Computed values

r2SCAN predicts that NiCuBe2 (Fm-3m) has a ρ(300 K) of 5.3 μΩ·cm.